First-principles data

OH-terminated amorphous HfO<sub>2</sub> (6.7 OH nm⁻²), (cyclopentadienyl)tris(dimethylamido)hafnium adsorbed on a full inhibitor layer of 1,2,4-triazole (bound by triazole + OH* → C2H2N3* + H2O; 4.2 per nm²), in-plane cell area 1.19 nm² | r2SCAN+rVV10 (remark: not checked against measurements; one patch of a glass that a learned potential made) | molecular adsorption energy (negative if bound) -1.00 eV